Computed values

With HSE06+D3(BJ), we obtain for HfZrTaSe6 (space group R3, No. 146) (remark: doubtful: it includes the strain energy of another functional's geometry) an energy of mixing from Zr2TaSe6 and Hf2TaSe6 in the R-3 structure of -0.242 meV/atom.